SiO2 (amorphous, 4.1 surface OH per nm²), surface O atom (bonded to H and Si, and to Si of the adsorbate; donating an H bond to O; 0.1 Å below the adsorbate-free surface's top heavy atom) beside intact adsorbed SiF2, adsorption density 0.69 nm⁻² by r2SCAN on r2SCAN+rVV10 geometries (remark: one small patch, and a learned potential made the glass; the surface is metastable, as it has a lower form; at best metastable, as a reacted form is lower) => Bader atomic charge q(O) in the electronic ground state -1.55 e, Bader charge on O in the core-hole state, including the charge of the hole -0.93 e